Q: What does PET-OMAD-S (machine-learned potential) give for MgLu2S4 [Fd-3m]?
A: The ΔHf is -1.8 eV per atom.

Task: estimate the PBEsol result for ordered Si0.25Ge0.75O2 [No. 5] (under uniaxial strain of +1% in the [100] direction).
Answer: lattice parameter a 7.137 angstrom, cell length b 7.043 angstrom, lattice constant c 7.083 angstrom, ρ_calc 3.488 g/cm³, ⟨dNN⟩ 1.700 angstrom and minimum first-shell distance around O 1.629 angstrom

Task: estimate the SCAN result for ZrTaSi4 [No. 22] (lattice parameters set to TiTaSi4 values).
Answer: density of states within about 0.2 eV of the Fermi energy 0.182 states/eV per atom

Task: estimate the r2SCAN result for HfZrTi2O8 [No. 3].
Answer: atomic volume 13 Å^3/atom